Simulation summary

Q: What does GGA-PBEsol give for Co3Si2 (No. 187)?
A: The DOS within ~0.2 eV of EF is 0.926 states/eV per atom, the spin polarization near EF is -28.66 % and the largest on-site spin moment is 0.580 Bohr magnetons.

Task: estimate the LDA result for a nanosheet of Mo2V2Se3Te5 (No. 6) (1 layer).
Answer: DOS within ~0.2 eV of EF 0.506 states/eV per atom

Q: What does r²SCAN give for the (10-10) surface of V2AlC MAX phase (P63/mmc) (7.5 Å film)?
A: The DOS within ~0.2 eV of EF is 0.802 states/eV per atom.

Task: estimate the r²SCAN result for the (100) facet of aluminum antimonide (No. 63) (8.2 Å film) (remark: doubtful).
Answer: DOS within ~0.2 eV of EF 0.315 states/eV per atom

Q: What does MS2 give for the (001) facet of fcc zirconium (11.2 Å film)?
A: The DOS within ~0.2 eV of EF is 1.776 states/eV per atom.

Q: What does GGA-PBEsol give for the (110) surface of VAu4 (I4/m) (9.0 Å film)?
A: The DOS within ~0.2 eV of EF is 0.905 states/eV per atom, the spin polarization near EF is 56.73 % and the largest on-site spin moment is 1.917 Bohr magnetons.

Task: estimate the GGA-PBEsol result for the (001) surface of AuIn2Sb2 (P2/c) (5.7 Å film).
Answer: DOS within ~0.2 eV of EF 0.455 states/eV per atom

Q: What does GGA-PBEsol give for the (110) surface of RuNiAgAl2 (I4mm) (4.2 Å film)?
A: The DOS within ~0.2 eV of EF is 0.837 states/eV per atom.

Task: estimate the GGA-PBE result for W2Mo3 (C2/m).
Answer: DOS within ~0.2 eV of EF 0.541 states/eV per atom

Q: What does revPBE give for the (001) facet of TiAl4 (No. 71) (21.1 Å film)?
A: The DOS within ~0.2 eV of EF is 0.772 states/eV per atom.

Task: estimate the GGA-PBEsol result for In2PSb (No. 160) (remark: doubtful).
Answer: DOS within ~0.2 eV of EF 0.046 states/eV per atom

Task: estimate the LDA (VWN) result for the (001) facet of AuInSn (No. 12) (11.6 Å film).
Answer: DOS within ~0.2 eV of EF 0.455 states/eV per atom